| Compound | Case | Method | Remark | Activation energy from the adsorbed state [eV] | Energy of the transition state with respect to the infinitely separated reactants [eV] | Overall activation energy (maximum energy increase from any state to any later state, including desorption) [eV] |
|---|---|---|---|---|---|---|
| α-cristobalite SiO2(101) with 4.9 single silanols per nm² | reaction O-SiH2(NHtBu)* + HCOOH → O-SiH2(O2CH)* + tBuNH2 (co-reactant's ligand exchange; following O-H* + SiH2(NHtBu)2 → O-SiH2(NHtBu)* + tBuNH2; the grafted Si is bonded to one O of the surface), 1.63 nm² cell | HSE06-D3(BJ)//r²SCAN+rVV10 with a ωB97M-V cluster correction | r2SCAN+rVV10 missed its lab check on barriers; a barrierless path may exist; a higher saddle may lie on the way; a lower path may exist; the saddle covers only a later part of the step | 0.38 | -0.35 | 0.73 |